Computed values

crystal	space group	functional	average volume per atom [Å3/atom]
Hf₂Te₃	P-1	r2SCAN+rVV10	27.5